Calculated properties

* NiCmO3 [Pnma]: r2SCAN+U cell volume per atom 11 Å³ per atom
* PuCu3Rb4Cl12 [#69]: r2SCAN+U+rVV10 cell volume per atom 25 Å³ per atom
* Pt2MgSrSi2 [#164]: r²SCAN cell volume per atom 19 Å³ per atom
* PaCuNaSe4 [#11]: r²SCAN cell volume per atom 24 Å³ per atom
* W2AgLuO8 [#12]: r²SCAN cell volume per atom 12 Å³ per atom
* ZnPt2Y2 [#71]: r²SCAN cell volume per atom 21 Å³ per atom
* Ir2LaB2 [#70]: r²SCAN cell volume per atom 15 Å³ per atom
* TaCu6O8 [#22]: r2SCAN+U cell volume per atom 13 Å³ per atom
* AlFe6Ta5 [#71]: r²SCAN cell volume per atom 14 Å³ per atom
* MnAgTe2 [#11]: r2SCAN+rVV10 cell volume per atom 26 Å³ per atom
* WMnZn2O6 [#146]: r2SCAN+U cell volume per atom 11 Å³ per atom
* CoYbFrSe3 [#63]: r2SCAN+rVV10 cell volume per atom 29 Å³ per atom
* Np3InK4Se8 [#166]: r2SCAN+rVV10 cell volume per atom 30 Å³ per atom
* InPtMg2La [#107]: r²SCAN cell volume per atom 24 Å³ per atom
* InCuZrHf [#99]: r²SCAN cell volume per atom 19 Å³ per atom
* BiPd6Sc12 [#204]: r²SCAN cell volume per atom 21 Å³ per atom
* C9H8N2O7S [#2]: r2SCAN+rVV10 cell volume per atom 9 Å³ per atom
* MgPd6Au2 [C2/m]: r²SCAN cell volume per atom 16 Å³ per atom
* SrPuO4 [C2/m]: r²SCAN cell volume per atom 14 Å³ per atom
* Co2Fe3Sn(PO4)6 [P1]: r2SCAN+U cell volume per atom 12 Å³ per atom
* Ni2Mg3Ge3 [#63]: r²SCAN cell volume per atom 16 Å³ per atom
* Sn3Y2Pb3S12 [#26]: r²SCAN cell volume per atom 23 Å³ per atom
* Mo3Pt2N [P4132]: r²SCAN cell volume per atom 13 Å³ per atom
* MoTaHf [#107]: r²SCAN cell volume per atom 18 Å³ per atom